According to r2SCAN+rVV10, KPdPS₄ (I4/mcm) has a heat of formation of -0.73 eV atom⁻¹.
According to r2SCAN, ZrPd7As2 (I4/mmm) has a reflectance at 450 nm of 53 %, a reflectance at 550 nm of 57 %, a reflectance at 633 nm of 57 % and a reflectance at 650 nm of 57 %.
According to r2SCAN, Mg₅Pd₄Pt (P4/mmm) has a ρλ along the worst axis of 18.7 ×10⁻¹⁶ Ω m².
According to r2SCAN, PtAu₂Sn₈ (C2/m) has an imaginary part of the dielectric constant due to interband transitions at 3 eV of 10 and an imaginary part of the dielectric constant due to interband transitions at 5 eV of 3.5.
According to r2SCAN+U, Pb₂Mn₂CrO₉ (P1̄) has an average Bader volume per Pb atom of 20.8 Å³, an average Bader volume per Mn atom of 6.8 Å³, an average Bader volume per Cr atom of 7.1 Å³ and an average Bader volume per O atom of 13.5 Å³.
At the r2SCAN level, Na₂SiAs₂ (Ibam) shows a dE_g/dP of 0.5 meV/GPa, a calculated dE_g/d ln V of -0.02 eV, a calculated hydrostatic deformation potential of the lowest direct gap (dE/d ln V) of 0.56 eV and a bulk modulus B of 29.8 GPa.
According to r2SCAN+U, Cu₃ZnCr₄O₁₂ (Im3̄) has a largest spin magnetic moment in an atom-centered sphere of 2.07 μB and an energy difference E_non-AM − EAM between the most stable non-altermagnetic and altermagnetic orders of -13 meV per magnetic atom.
According to r2SCAN, EuOs₂P₂ (I4/mmm) has an orbital-resolved DOS at EF for Eu 5d (eV⁻¹ per Eu atom) of 0.26, an orbital-resolved DOS at EF for Eu 4f (eV⁻¹ per Eu atom) of 0.59, an orbital-resolved DOS at EF for Os 5d (eV⁻¹ per Os atom) of 0.40 and an orbital-resolved DOS at EF for P 3p (eV⁻¹ per P atom) of 0.20.
At the r2SCAN level, Sc₃AuN (Pm3̄m) shows a mean atomic volume of 16.8 Å³ per atom.
At the r2SCAN level, BaLaAu2 (Pmn21) shows a hyperbolic window width of 0.00 eV and an interband ε2 averaged over 800–2500 nm of 36.
At the r2SCAN level, Zr₄Mo₂C₃P₃ (C2/c) shows a shortest Mo–C bond length of 2.16 Å, a shortest Zr–C bond length of 2.31 Å and a shortest Mo–P bond length of 2.58 Å.
At the r2SCAN level, Tm₄Ir₇Ge₆ (Im3̄m) shows a DOS(EF) (with SOC) of 0.32 per eV per atom.
At the r2SCAN+rVV10 level, Sr₄SnSe₅ (I4) shows an avg. Bader charge (Sr) of 1.50 e, an avg. Bader charge (Sn) of 0.91 e and an avg. Bader charge (Se) of -1.39 e.
At the r2SCAN level, MgIr₃Al₂ (P4/mmm) shows a ρλ along the worst axis of 18.6 ×10⁻¹⁶ Ω m².
According to r2SCAN, AgMg₅S₆ (C2/m) has an imaginary part of the dielectric constant due to interband transitions at 0.5 eV of 14, an imaginary part of the dielectric constant due to interband transitions at 0.75 eV of 3.4, an imaginary part of the dielectric constant due to interband transitions at 1 eV of 2.9, an imaginary part of the dielectric constant due to interband transitions at 1.25 eV of 5.6, an imaginary part of the dielectric constant due to interband transitions at 1.5 eV of 4.0 and an imaginary part of the dielectric constant due to interband transitions at 2 eV of 1.6.
At the r2SCAN+U+rVV10 level, In2VBr6 (R3) shows a conduction-band effective mass parallel to the ab plane of 6.5 m0 and an electron effective mass along [001] of 4.9 m0.
According to r2SCAN, Zr₃Rh₂IrZn₃ (P6̄2m) has a ρλ along the worst axis of 21.4 ×10⁻¹⁶ Ω m².
At the r2SCAN level, ZnP (Pbca) shows a convex hull distance ΔE_hull of 43 meV/atom, a cohesive energy per atom of 2.68 eV atom⁻¹ and a crystallographic density Dx of 4.66 g cm⁻³.
According to r2SCAN+rVV10, Cs₂LiRhCl₆ (P3̄m1) has a shortest Rh–Cl bond length of 2.36 Å, a shortest Li–Cl bond length of 2.51 Å and a shortest Cs–Cl bond length of 3.55 Å.
According to r2SCAN, ScPd₉In₂ (P4/mmm) has a CIELAB lightness L* of 83, an a* value of -5, a colour coordinate b* of 0.00 and a chroma C* of 5.
At the r2SCAN level, Sr₃IrGe₃ (Cmcm) shows an average Bader volume per Sr atom of 20.0 Å³, an average Bader volume per Ir atom of 30.8 Å³ and an average Bader volume per Ge atom of 27.7 Å³.
According to r2SCAN, SrNiGeSi2 (I4mm) has an average Bader volume per Sr atom of 16.9 Å³, an average Bader volume per Ni atom of 15.7 Å³, an average Bader volume per Ge atom of 20.9 Å³ and an average Bader volume per Si atom of 17.4 Å³.
At the r2SCAN level, Mg₂Pd₅Sb (Pbam) shows a heat of formation of -0.64 eV atom⁻¹.
At the r2SCAN level, Y₂Ni₂Ir₂P₃ (I4̄m2) shows an avg. Bader charge (Y) of 1.79 e, an avg. Bader charge (Ni) of -0.23 e, an avg. Bader charge (Ir) of -0.52 e and an avg. Bader charge (P) of -0.69 e.